Computed values

When a Ga atom (bonded to 4 O; 2.85 Å from the defect) at an O vacancy holding two H (charge 0; as two H on metals; the missing O was bonded to 2 In and 1 Zn; nearest metals In at 2.0 Å, In at 2.1 Å, Zn at 2.2 Å, Ga at 2.9 Å and Zn at 3.3 Å) in a-InGaZnO4 cooled at a rate of 3 × 10¹² K/s is calculated with LAK on r2SCAN geometries (remark: such values missed their lab check; a learned potential made the glass), the ⁷¹Ga quadrupole coupling C_Q (eQV_zz/h) is 23.3 MHz.